HSE06 gives a (20-21)-oriented Ba2(NO3)(OH)3 surface (P-62m) (outermost layer a half layer of OH, subsurface O, from the bulk band edges) an electron affinity χ of 1.99 eV.